| crystal | symmetry | case | theory | result | lab value |
|---|---|---|---|---|---|
| trigonal NaSbTe₂ | P3m1, trigonal | - | GGA-PBEsol | lowest Γ-point phonon frequency excluding acoustic modes (imaginary reported as negative) 39.12 cm⁻¹ | - |
| tetragonal CsRbCu₂Hf₂N₄ | I-42m, tetragonal | - | optB88-vdW | cell volume per atom 19.1 Å³ per atom | - |
| trigonal InGaSb₂ | P3m1, trigonal | - | PET-OMat-S+D3(BJ) (machine-learned potential) | ΔH_f -0.03 eV atom⁻¹ | - |
| orthorhombic tridymite (silica) | C222₁, orthorhombic | -1.2% uniaxial deformation along [100] | GGA-PBE | lowest Γ-point phonon frequency excluding acoustic modes (imaginary reported as negative) 50.08 cm⁻¹; mean clamped-ion dielectric constant 2.208; polarization-averaged long-wavelength refractive index 1.486 | unstrained SiO2 (amorphous): electronic permittivity 2.13 (293 K, square of refractive index); unstrained SiO2 (cristobalite): refractive index 1.487 (at 589 nm) |